DFT results

Compound	System	Functional	Remark	Pt 4f7/2 binding energy (referenced to the Fermi level, calibrated to one measured line) [eV]	Platinum 4f7/2 core-electron binding energy shift (ΔCEBE) from the same level in the substrate [eV]
clean (111) surface of platinum	surface Pt atom (bonded to H and 9 Pt; level with the adsorbate-free surface's top heavy atom; one of 4 alike) beside reacted SiH3(NiPr2) (split into C6H14NSi (on Pt) and 3 × H (on Pt)), coverage 0.94 × 10¹⁴ cm⁻²	PBEsol ΔSCF on r2SCAN+rVV10 geometries	its lab check passed, but had no case like this; other products may be lower	70.84	-0.23